Calculated properties

rev-vdW-DF2 run on reaction Ru(acac)(CO)* → Ru(CO)* + acac* on Al/Ru-terminated RuAl(110), acac: acetylacetonate (remark: the saddle has no imaginary mode on a rigid slab) finished: Ru-O bond length in the transition state (breaking bond) = 2.82 Å, net Bader charge of the adsorbate at the transition state = -2.07 e, change in forward activation energy on including zero-point energy = -0.01 eV